First-principles data

the gas-phase reaction Mo(CO)5 + Si(NH2)4 → MoH(NHSi(NH2)3)(CO)5, second reactant: a molecular model of an amino group; surface modeled: silicon nitride by ωB97X-D3(BJ) => molar activation entropy from infinitely separated reactants along the singlet reaction path at 1 bar and 298 K -160.4 J/(mol K), ΔZPE‡ (singlet, relative to separated reactants) -11.1 kJ mol⁻¹
an isolated pair of neutral Cu and I atoms, lowest electronic state found, relative to the separate atoms by scalar-relativistic PBE0 (remark: not checked against measurements) => interatomic potential at 0.7 Å 717.5 eV, interatomic potential at 0.8 Å 435.5 eV, interatomic potential at 0.9 Å 262.9 eV, interatomic potential at 1 Å 159.2 eV, interatomic potential at 1.1 Å 97.65 eV, interatomic potential at 1.2 Å 60.63 eV